DFT results

According to r²SCAN, Ti2Si5C7 in R3m (-1.5% biaxial strain in the (0001) plane) has a volume of 10.8 Å³/atom.

According to HSE06, LaCuGe in P-6m2 (on the lattice of UCuGe) has a calculated band gap of 0.00 eV.

At the rev-vdW-DF2 level, Ag3 Pt5 in #38 shows a density of states within about 0.2 eV of the Fermi level of 0.807 states/eV per atom.

At the PBE+U level, F6 K2 Li1 Ni1 in #225 shows an energy of formation of -2.70 eV/atom.

At the PBEsol level, Ge1 O8 Sn3 in #71 (-2.4% isotropic strain within the (001) plane) (remark: doubtful: two programs disagree under PBEsol) shows an energy relative to the unstrained cell of 25.60 meV/atom.

According to PBEsol, Pu1 Sn1 in #225 (remark: not the ground state) has a largest spin moment on one atom of 5.032 μB.

At the OFR2 level, Ag7 Ge1 in #225 (in the Pd7Ge lattice) shows a calculated band gap of 0.00 eV.

According to r²SCAN, Ge1 Ni3 Si1 Ti1 in #187 (pressurized to 2 GPa) has a volume of 12.3 Å³/atom.